ωB97M-V/SMD//B3LYP-D4 with no outer waters run on neutral complex [Hf(C₈H₄O₄)(OH)₂(H₂O)₃] in water, distorted pentagonal bipyramidal, singlet, ligand bound by 2 carboxyl O; ligand, in any protonation state: phthalate finished: min. Wiberg BO for Hf–O(carboxyl) = 0.46, max WBI(Hf–O_carboxyl) = 0.54, minimum Hf–OH Wiberg bond order = 0.77, greatest Wiberg bond index from Hf to a hydroxido ligand = 0.87, Hf–O_w Wiberg bond index (min) = 0.31, WBI_max(Hf–OH₂) = 0.32